Compound  System  Theory  Remark  Result
amorphous InGaZnO4 (cooled at 270 K/ps)  O atom (bonded to 2 In and 2 Ga at 1.86 to 2.50 Å), defect-free, quenched sample 2  LAK on r²SCAN geometries  such values missed their lab check; a learned potential made the glass  oxygen-17 quadrupolar coupling C_Q 3.51 MHz
fluorinated m-HfO$_2$($\bar{1}$11), F areal density 18.3 × 10¹⁴ cm⁻²  ligand transfer F* + SiHCl(CH3)2 → Cl* + SiHF(CH3)2, which hands Cl to a top Hf atom (originally bonded to 5 F and 3 O), cell area 1.31 nm²  rev-vdW-DF2//r²SCAN+rVV10  not checked against measurements; the starting site has a lower form; the surface is metastable, as it has a lower form  adsorption energy of the unreacted molecule (negative = exothermic) -0.52 eV; reaction energy with products still adsorbed, relative to the separated reactants 0.68 eV
amorphous SiO$_2$ film surface with an areal OH density of 4.1/nm²  tetrakis(dimethylamido)hafnium adsorbed on a full inhibitor layer of benzotriazole (bound by benzotriazole + OH* → C6H4N3* + H2O; 2.1 per nm²), supercell area of 1.45 nm²  transition-state theory on ωB97M-V//r²SCAN+rVV10  not checked against measurements; one patch of a glass that a learned potential made; the slab has a lower form; with estimated vibrations  Arrhenius desorption activation energy of the intact molecule at 250 °C 0.89 eV; log10 of the first-order rate constant for molecular desorption in s⁻¹ at 150 °C 8.4; log10 of the first-order rate constant for molecular desorption in s⁻¹ at 250 °C 10.5; log10 of the first-order rate constant for molecular desorption in s⁻¹ at 350 °C 11.9
amorphous Si3N4 with 4.3 NH2 and 4.3 NH per nm²  reaction N-H* + SiCl4 → N-SiCl3* + HCl, 1.16 nm² cell  HSE06-D3(BJ)//r²SCAN+rVV10  not checked against measurements; its edge-sharing tetrahedra may be unusually reactive; one patch of a glass that a learned potential made; the slab has a lower form  ΔE$_{rxn}$ (separated reactants → separated products) -0.74 eV